Simulation summary

formula & case & theory & remark & initial-state Ga 1s binding-energy shift (relative to its element's mean in the defect-free film) [eV] & initial-state Ga 1s binding-energy shift (relative to the same atom without the defect) [eV] \\
\hline
non-crystalline Ga-Zn oxide of metal composition Ga:Zn = 5:1 & Ga atom (bonded to 5 O; 3.91 Å from the defect) at an O vacancy with one H 2.4 Å away (charge -1; as H on metal; the missing O was bonded to 2 Ga and 1 Zn; the metals nearest to the vacant site are Ga at 1.5 Å, Zn at 1.7 Å, Ga at 2.1 Å, Ga at 2.6 Å and Ga at 2.9 Å) & DFT (r2SCAN) & not checked against measurements; a learned potential made the glass; metals trap two of the electrons; without the cell's charged background, about 0.2 eV higher per unit of positive charge; with the core hole its sign may differ & 0.03 & 0.06 \\
non-crystalline Ga-Zn oxide of metal composition Ga:Zn = 2:1 & Ga atom (bonded to 4 O; 2.51 Å from the defect) at interstitial H (charge +1; as a hydroxyl; nearest metals Ga at 2.5 Å, Zn at 2.6 Å, Ga at 3.2 Å, Zn at 3.3 Å and Ga at 3.3 Å) & DFT (r2SCAN) & not checked against measurements; a learned potential made the glass; includes a lasting rearrangement of the glass; without the cell's charged background, about 0.2 eV higher per unit of positive charge; with the core hole its sign may differ & 0.55 & 0.15 \\
non-crystalline In–Ga–Zn oxide with [In]:[Ga]:[Zn] = 1:4:1 & Ga atom (bonded to 5 O; 2.78 Å from the defect) at interstitial H (charge +1; as a hydroxyl; nearest metals Ga at 2.4 Å, Ga at 2.4 Å, Zn at 2.4 Å, Ga at 2.8 Å and Zn at 3.1 Å) & DFT (r2SCAN) & not checked against measurements; a learned potential made the glass; without the cell's charged background, about 0.2 eV higher per unit of positive charge; with the core hole its sign may differ & 0.01 & 0.08 \\
amorphous In-Ga-Zn oxide (In:Ga:Zn = 3:2:1) & Ga atom (bonded to 5 O; 3.08 Å from the defect) at interstitial H (charge +1; as a hydroxyl; nearest metals Ga at 2.4 Å, Zn at 2.5 Å, Ga at 2.8 Å, Zn at 2.9 Å and Ga at 3.1 Å) & DFT (r2SCAN) & not checked against measurements; a learned potential made the glass; without the cell's charged background, about 0.2 eV higher per unit of positive charge; with the core hole its sign may differ & 0.31 & -0.16 \\